HSE06 on r²SCAN geometries run on amorphous In-Ga oxide (In:Ga = 1:2), Ga atom (bonded to 4 O at 1.80 to 1.94 Å) (the higher in coupling of 2 such), defect-free, quenched sample 3 (remark: such values missed their lab check; a learned potential made the glass) finished: quadrupole coupling C_Q of ⁷¹Ga = 23.5 MHz
PBE0-D3(BJ)//ωB97X-D3(BJ) run on product complex for the gas-phase ligand-exchange reaction CoCl2 + AlI3 → CoClI + AlClI2, 2S + 1 = 4 (remark: not checked against measurements) finished: enthalpy at 298 K relative to the separated reactants = -181.2 kJ/mol